DFT results

formula  space group  functional  electronic density of states near the Fermi level (within about 0.2 eV) [states/eV per atom]
ordered Ta0.75Nb0.25P  Pmm2  DFT (PBEsol)  0.177